Computed values

Formula & Functional & d(Al_ads–Ir_surf), shortest [Å] & Shortest adsorbate-surface Al-Al bond length [Å] & d(C_ads–Ir_surf), shortest [Å] & d(Cl_ads–Al_surf), shortest [Å] & Largest Al-C bond length inside the adsorbate [Å] & r(Al–Cl) within the adsorbate [Å] \\
\hline
Al(CH3)2Cl(ads) on IrAl(110) with Al/Ir termination & rev-vdW-DF2 & 2.48 & 2.86 & 2.22 & 2.52 & 2.48 & 2.28 \\